Simulation summary

Formula  Case  Method  Remark  Slab deformation energy [eV]  Adsorbate distortion energy [eV]  E_int between the deformed adsorbate and surface [eV]  Change in nonlocal dispersion energy on adsorption [eV]  ΔZPE_ads [eV]  Harmonic wavenumber of the highest-frequency adsorbate mode [cm⁻¹]
ClF3 adsorbed on amorphous SiO2 with 4.1 Si-CH3 per nm²  coverage 0.69 per nm², intact  r²SCAN+rVV10  one small patch, and a learned potential made the glass; at best metastable, as a reacted form is lower in r2SCAN+rVV10  0.03  0.01  -0.56  -0.27  0.02  719